Simulation summary

GaAlO$_3$ (Pna2$_1$) by r2SCAN meta-GGA => c-axis hole mass m$_h$,c 4.5 m0, m*$_h$,a 15 m0, b-axis hole effective mass 24 m0
LiS2 (P21/c) by r2SCAN meta-GGA => volume 18.7 Å^3/atom
CsTl$_2$AsCl$_6$ (R$\bar{3}$) by HSE06 hybrid DFT => calculated smallest direct gap 4.41 eV, calculated E$_{gap}$ with SO coupling 4.06 eV, calculated minimum direct band gap with spin-orbit coupling 4.25 eV
LaY$_4$Bi$_5$ (Immm) by r2SCAN+rVV10 => colour parameter L* 70, color coordinate a* 0.00, CIE b* 0.00, CIELAB chroma 0.00
K$_3$CaPu$_2$O$_9$ (Cm) by r2SCAN+U => distance between the nearest plutonium and oxygen atoms 1.93 angstrom, distance between the nearest calcium and oxygen atoms 2.28 angstrom, distance between the nearest potassium and oxygen atoms 2.91 angstrom
PrFe2Ge2 (I4/mmm) by r2SCAN meta-GGA => μ_Fe (excl. 4f moments) 2.84 Bohr magnetons, μ_Ge (excl. 4f moments) -0.06 Bohr magnetons
C$_9$H$_{13}$N$_3$O (P$\bar{1}$) by r2SCAN+rVV10 shifted to the HSE06 gap => 589 nm refractive index along an indicatrix axis inclined at 50° to a 1.60, refractive index n at 31° from [010] (λ = 589 nm) 1.80, 589 nm refractive index along an indicatrix axis inclined at 40° to a 1.90
Ba$_2$CoNbO$_6$ (I4/mmm) by r2SCAN+U => average QTAIM charge of Ba 1.59 e, average QTAIM charge of Co 1.74 e, average QTAIM charge of Nb 2.79 e, average QTAIM charge of O -1.29 e
CuPdGaO$_4$ (Imma) by r2SCAN meta-GGA => volume 10.8 Å^3/atom
Li$_2$NpHfO$_6$ (P2$_1$/c) by r2SCAN meta-GGA => density of states effective mass for electrons 7.9 m0, effective conduction band density of states (300 K) 5.5e+20 cm^-3, E(next same-spin CB) − E(lowest CB) 0.00 eV, valence band DOS mass 42 m0, effective density of states in the valence band at room temperature 6.8e+21 cm^-3, ΔE to next VB (same spin) 0.00 eV
CsKEu2Sb2 (P4mm) by r2SCAN+rVV10 => volume 43.2 Å^3/atom
Rb$_2$AlHF$_4$ (P4/mmm) by r2SCAN meta-GGA => number of electrons in occupied 2p states per F atom 5.8, occupied F 2p band center relative to the valence band maximum -2.96 eV